Computed values

NbI<sub>5</sub> on NbSi<sub>2</sub>(10-12) with Si termination and an Cl precoverage of 7.8 per nm², surface cell area 1.53 nm² / rev-vdW-DF2 (remark: this method missed its lab check on clean surfaces; the surface itself rearranges; the layer rearranges into a lower form than its reference; an adsorbed state may be short-lived; it may split as it lands; the layer has a lower arrangement that the search missed; it binds differently on the clean surface) / ΔE<sub>ads</sub> relative to the clean surface (positive = weaker adsorption) 2.93 eV
atomic H adsorbed on Ir(211) precovered with 2.2 acac per nm², 1.82 nm² cell, acac: acetylacetonate / optB88-vdW//rev-vdW-DF2 (remark: the same calculation in rev-vdW-DF2 missed its lab check on clean surfaces; the clean surface's cell may differ in width) / ΔE<sub>ads</sub> relative to the clean surface (positive = weaker adsorption) 0.31 eV
COOH* on PhEt-covered Mo(321) (1.2 PhEt nm⁻²), 1.67 nm² cell, PhEt: ethylbenzene / optB88-vdW//rev-vdW-DF2 (remark: the same calculation in rev-vdW-DF2 missed its lab check on clean surfaces; the clean surface's cell may differ in width) / ΔE<sub>ads</sub> relative to the clean surface (positive = weaker adsorption) -0.08 eV
Ni(CO)<sub>4</sub> adsorbed on the CH<sub>3</sub>-precovered (3.5 nm⁻²), Ni/Si-terminated NiSi(111) surface, surface cell area 1.16 nm² / r²SCAN+rVV10//rev-vdW-DF2 (remark: the same calculation in rev-vdW-DF2 missed its lab check on clean surfaces; an adsorbed state may be short-lived; it binds differently on the clean surface) / ΔE<sub>ads</sub> relative to the clean surface (positive = weaker adsorption) 1.04 eV
SiH3 adsorbed on Si-terminated MnP-type RhSi(011) (axes b < a < c) precovered with 4.4 PF3 per nm², 1.58 nm² cell / optB88-vdW//rev-vdW-DF2 (remark: the same calculation in rev-vdW-DF2 missed its lab check on clean surfaces; an adsorbed state may be short-lived) / ΔE<sub>ads</sub> relative to the clean surface (positive = weaker adsorption) 0.69 eV
CH<sub>3</sub>CH<sub>2</sub>OH adsorbed on Rh(111) precovered with hexafluoroacetylacetonate at 1.3 per nm², 1.57 nm² cell, hfac: hexafluoroacetylacetonate / RPBE//rev-vdW-DF2 (remark: the same calculation in rev-vdW-DF2 missed its lab check on clean surfaces; the clean surface's cell may differ in width) / ΔE<sub>ads</sub> relative to the clean surface (positive = weaker adsorption) -0.23 eV
NO adsorbate on the Ru(0001) slab with a pre-existing adlayer of 1.9 Cp rings/nm², surface cell area 1.59 nm² / rev-vdW-DF2 (remark: this method missed its lab check on clean surfaces; the clean surface's cell may differ in width) / ΔE<sub>ads</sub> relative to the clean surface (positive = weaker adsorption) -0.14 eV
TiCpCl3 adsorbed on Al-terminated γ-TiAl(110) precovered with 5.8 C2H5 per nm², 1.37 nm² cell / optB88-vdW//rev-vdW-DF2 (remark: the same calculation in rev-vdW-DF2 missed its lab check on clean surfaces; the surface itself rearranges; may include a further rebuilding of the surface; it binds differently on the clean surface) / ΔE<sub>ads</sub> relative to the clean surface (positive = weaker adsorption) 0.29 eV